First-principles data

formula, space group, system, functional, remark, surface energy per unit area [J m⁻²]
V3SeCl7(10-13) surface, "P63mc, #186", -, r2SCAN, may be polar, 0.20
La5Sb3(11-20) surface, "P63/mcm, #193", -, r2SCAN, -, 0.90
RhFe12(14-50) surface, "R-3, #148", -, r2SCAN, -, 2.55
AlGe(010) surface, "Pbca, #61", -, r2SCAN, -, 0.84
Ta2W4Mo, R-3m, (10-17) surface, r2SCAN, -, 3.29
PbNiZr(111) surface, "F-43m, #216", no spin, r2SCAN+rVV10, -, 1.94
Ba2YInSe5, Cmc21, (010) surface, r2SCAN+rVV10, -, 0.52
Ga3O3N, R-3m, (10-10) surface, r2SCAN, may be polar, 2.34